Q: What does HSE (33% exact exchange) defect and phase energies with PBEsol corrections in mass action give for a crystal of GaAs with zinc doping of 10^18.5 per cm³, thermally annealed at 450 °C following 750 °C growth at anion share 0.5 under hydrogen at 10^−1 bar?
A: The solute supersaturation Δμ is -0.557 eV.